Q: What does DFT (r2SCAN) give for MgHfGa6 (P4/mmm, No. 123)?
A: The R(450 nm) is 70 %, the R(550 nm) is 73 %, the R(633 nm) is 74 % and the R(650 nm) is 74 %.